Simulation summary

- Cu (space group No. 225), Ru_Cu-N_i pair, separated by 4.08 Å, 1 host atom adjacent to both, 6 Cu around N, 108-site supercell: r2SCAN meta-GGA nearest N–Cu separation 1.90 angstrom